Simulation summary

a-Si3N4 with 4.3 NH2/nm² and 4.3 NH/nm², tetrakis(dimethylamido)hafnium adsorbed, cell footprint 1.16 nm² by r2SCAN+rVV10 (remark: one patch of a glass that a learned potential made; the adsorbed molecule has a nearly broken bond; the slab has a lower form) => μ_cell(after adsorption) − μ_cell(before adsorption), positive for the positive end outward -0.11 e Å, zero-point energy correction to the adsorption energy 0.18 eV, adsorption entropy from harmonic vibrational frequencies at 250 °C and 1 bar -301 J/(mol K)
amorphous SiO2 with 4.1×10¹⁴ OH/cm², bis(acetylacetonato)dicarbonylruthenium adsorbed, cell footprint 1.45 nm² by r2SCAN+rVV10 (remark: one patch of a glass that a learned potential made; the slab has a lower form) => μ_cell(after adsorption) − μ_cell(before adsorption), positive for the positive end outward 0.03 e Å, zero-point energy correction to the adsorption energy 0.06 eV, adsorption entropy from harmonic vibrational frequencies at 250 °C and 1 bar -242 J/(mol K)
amorphous Al2O3 with 7.2 OH per nm², SiH4 adsorbed, 1.11 nm² cell by r2SCAN+rVV10 (remark: includes a surface proton's move; one patch of a glass that a learned potential made; the slab has a lower form) => μ_cell(after adsorption) − μ_cell(before adsorption), positive for the positive end outward -0.01 e Å, zero-point energy correction to the adsorption energy 0.07 eV, adsorption entropy from harmonic vibrational frequencies at 250 °C and 1 bar -121 J/(mol K)
Cu2O(100) with 5.6 bridging OH per nm² (a model of copper's native oxide), HfCl4 adsorbed, 1.43 nm² cell by r2SCAN+rVV10 => μ_cell(after adsorption) − μ_cell(before adsorption), positive for the positive end outward -0.81 e Å, zero-point energy correction to the adsorption energy 0.02 eV, adsorption entropy from harmonic vibrational frequencies at 250 °C and 1 bar -177 J/(mol K)
hydrogen-terminated silicon (110) surface with one H atom on each topmost Si, Si2H6 adsorbed, cell footprint 1.25 nm² by r2SCAN+rVV10 => μ_cell(after adsorption) − μ_cell(before adsorption), positive for the positive end outward 0.00 e Å, zero-point energy correction to the adsorption energy 0.02 eV, adsorption entropy from harmonic vibrational frequencies at 250 °C and 1 bar -125 J/(mol K)
amorphous HfO2 with 6.7×10¹⁴ OH/cm², hexafluoroacetylacetone (enol) adsorbed, cell footprint 1.19 nm² by r2SCAN+rVV10 (remark: one patch of a glass that a learned potential made) => μ_cell(after adsorption) − μ_cell(before adsorption), positive for the positive end outward 0.11 e Å, zero-point energy correction to the adsorption energy 0.03 eV, adsorption entropy from harmonic vibrational frequencies at 250 °C and 1 bar -193 J/(mol K)
clean (0001) facet of Ru, AlCl3 adsorbed, cell footprint 1.01 nm² by r2SCAN+rVV10 => μ_cell(after adsorption) − μ_cell(before adsorption), positive for the positive end outward -0.29 e Å, ΔΦ_ads 0.50 eV, zero-point energy correction to the adsorption energy 0.01 eV, adsorption entropy from harmonic vibrational frequencies at 250 °C and 1 bar -160 J/(mol K)
AlN(0001) with every outermost Al atom capped, 75% by NH2 and 25% by NH3, dicarbonyl(methylcyclopentadienyl)(nitrosyl)molybdenum adsorbed, cell footprint 1.00 nm² by r2SCAN+rVV10 (remark: the polar slab has an unscreened field) => μ_cell(after adsorption) − μ_cell(before adsorption), positive for the positive end outward 0.04 e Å, zero-point energy correction to the adsorption energy 0.01 eV, adsorption entropy from harmonic vibrational frequencies at 250 °C and 1 bar -188 J/(mol K)
clean (110) facet of W, iodoethane adsorbed, cell footprint 1.13 nm² by r2SCAN+rVV10 => μ_cell(after adsorption) − μ_cell(before adsorption), positive for the positive end outward 0.61 e Å, ΔΦ_ads -0.99 eV, zero-point energy correction to the adsorption energy -0.02 eV, adsorption entropy from harmonic vibrational frequencies at 250 °C and 1 bar -159 J/(mol K)
clean (111) facet of Cu, 1,2-ethanedithiol adsorbed, cell footprint 0.88 nm² by r2SCAN+rVV10 => μ_cell(after adsorption) − μ_cell(before adsorption), positive for the positive end outward 0.79 e Å, ΔΦ_ads -1.62 eV, zero-point energy correction to the adsorption energy 0.02 eV, adsorption entropy from harmonic vibrational frequencies at 250 °C and 1 bar -171 J/(mol K)
amorphous TiO2 with 4.1 OH per nm², H2O adsorbed on a full inhibitor layer of acetylacetone (enol) (bound by Hacac + OH* → C5H7O2* + H2O; 2.0 per nm²), 1.46 nm² cell by r2SCAN+rVV10 (remark: one patch of a glass that a learned potential made) => μ_cell(after adsorption) − μ_cell(before adsorption), positive for the positive end outward -0.06 e Å, zero-point energy correction to the adsorption energy 0.10 eV, adsorption entropy from harmonic vibrational frequencies at 250 °C and 1 bar -140 J/(mol K)
hydroxylated monoclinic ZrO2(-111), with 4.5 bridging OH per nm², (ethylcyclopentadienyl)(pyrrolyl)ruthenium adsorbed, 1.33 nm² cell by r2SCAN+rVV10 => μ_cell(after adsorption) − μ_cell(before adsorption), positive for the positive end outward 0.69 e Å, zero-point energy correction to the adsorption energy 0.05 eV, adsorption entropy from harmonic vibrational frequencies at 250 °C and 1 bar -205 J/(mol K)